{"formula": "WMoIr2Co4", "sg": "Amm2", "case": "-1% biaxial strain in the (001) plane", "xc": "DFT-PBEsol", "longest Ir–neighbour distance in the first coordination sphere [Å]": 2.700, "relative change in the (001) interplanar spacing [%]": 0.778}
{"formula": "V3Se4", "sg": "P-1", "case": "+1.5% uniaxial strain along [001], other dimensions held", "xc": "DFT-PBEsol", "electronic density of states near the Fermi level (within about 0.4 eV) [states/eV per atom]": 0.652, "largest local magnetic moment (spin contribution) [μ_B]": 1.588, "ΔE vs. the undeformed cell [meV atom⁻¹]": 2.224, "longitudinal stress in uniaxial tension (+) or compression (−) [GPa]": 2.595}
{"formula": "Sc5CN4", "sg": "I4/m, tetragonal", "xc": "DFT-PBEsol", "mean atomic volume [Å3/atom]": 11.4}
{"formula": "ordered Ti5Ta0.5Nb0.5", "sg": "C2/m, monoclinic", "case": "+3.6% isotropic strain within the (001) plane", "xc": "DFT-r2SCAN", "longest Ta–neighbour distance in the first coordination sphere [Å]": 2.996, "relative change in the (001) interplanar spacing [%]": -5.719}
{"formula": "tetrafluoroethylene", "sg": "P21/c, monoclinic", "case": "pressurized to 2 GPa", "xc": "GW (G0W0 from r2SCAN)", "calculated E_gap [eV]": 8.95}
{"formula": "CrMn2I6", "sg": "C2/m", "xc": "BEEF-vdW", "largest local magnetic moment (spin contribution) [μ_B]": 4.420}
{"formula": "BaSrNH", "sg": "Cm, monoclinic", "xc": "DFT-r2SCAN", "d_min(N–first shell) [Å]": 2.565, "longest N–neighbour distance in the first coordination sphere [Å]": 2.764}
{"formula": "Pd4SnSb", "sg": "P4mm, tetragonal", "case": "lattice fixed to that of Ag4SnSb", "xc": "DFT-HSE06", "calculated E_gap [eV]": 0.00}
{"formula": "Ba4Pt", "sg": "Pm-3m", "case": "+0.75% biaxial strain in the (001) plane", "xc": "DFT-PBEsol", "mean atomic volume [Å3/atom]": 48.9}
{"formula": "WC-type ruthenium monoboride", "case": "uniaxial [11-20] strain of +0.8%", "xc": "DFT-r2SCAN", "mean atomic volume [Å3/atom]": 10.1}
{"formula": "Mg4ZnGa", "sg": "P4/mmm, tetragonal", "case": "uniaxial [100] strain of -1.5%", "xc": "DFT-r2SCAN", "mean atomic volume [Å3/atom]": 19.4}
{"formula": "ordered W0.25Mo0.75Se2", "sg": "P-6m2, hexagonal", "xc": "HSE06+D3(BJ)", "calculated lowest direct bandgap [eV]": 1.750}